cubic Cu6FeGeS8 [F-43m, No. 216] by r²SCAN => Ge 4p electron count per atom (filled states) 2.1, S 3p electron count per atom (filled states) 4.8, S 3p-band center vs. EF (occupied states) -3.81 eV
tetragonal Hf2Ru5B2Sb [P4/mbm, No. 127] by r²SCAN => absorptive part of the interband relative permittivity at 0.5 eV 18, absorptive part of the interband relative permittivity at 0.75 eV 12, absorptive part of the interband relative permittivity at 1 eV 13, absorptive part of the interband relative permittivity at 1.25 eV 12, absorptive part of the interband relative permittivity at 1.5 eV 13, absorptive part of the interband relative permittivity at 2 eV 19
cubic CrGa4 [Im-3m, No. 229] by r²SCAN (remark: metallic, and in good metals electrons carry most of the heat) => Pugh's ductility index (B/G) 1.37, longitudinal elastic wave velocity (vl) 5.65 km/s, shear wave velocity 3.44 km/s, Debye-averaged speed of sound 3.80 km/s, θD 435 K, amorphous limit of the lattice thermal conductivity 1.0 W/m·K
C6H8ClN3O2 [P21/c] by r2SCAN+rVV10 => energy spacing of the two uppermost valence bands 0.00 eV